Computed values

Calculations on the ordered Si0.5Ge0.5(0001) surface (R-3m) (hydrogen-terminated film, 6.5 Å thick) with DFT (LDA) yield a surface energy relative to the bulk and H2 molecules of 0.150 J/m².
Calculations on the diamond-cubic germanium(110) surface (hydrogen-terminated film, 8.0 Å thick) with RPBE yield a surface energy relative to the bulk and H2 molecules of 0.357 J/m².